PBE predicts that RuCo2NiSi8 (R3m) (-2% uniaxial strain along [0001]) has a volume of 13.4 Å³/atom.